First-principles data

Q: What does PET-OMat-S (machine-learned potential) give for NaN3 in R-3m, rhombohedral (started as R3m)?
A: The relative energy vs. the R-3m polymorph is 0.00 meV/atom.